A Cl atom (bonded to Hf; one of 2 alike) of intact adsorbed HfCl4 on 0.25 ML O(fcc)/Ir(111)-(2×2) (coverage 0.98 per nm²) was studied in RPBE ΔSCF on r²SCAN+rVV10 geometries (remark: its lab check passed, but had no case like this), where its Cl 2p3/2 core-level binding energy relative to EF (calibrated against one experimental peak) equals 198.05 eV.
A Cl atom (bonded to Mo, and to Ru of the surface; one of 2 alike) of intact adsorbed MoO2Cl2 on (0001) face of ruthenium with 25% of its hcp hollows filled by oxygen in a 2×2 superstructure (coverage 0.99 per nm²) was studied in r²SCAN ΔSCF on r²SCAN+rVV10 geometries (remark: its lab check passed, but had no case like this; at best metastable, as a reacted form is lower), where its Cl 2p3/2 core-level binding energy relative to EF (calibrated against one experimental peak) equals 198.37 eV.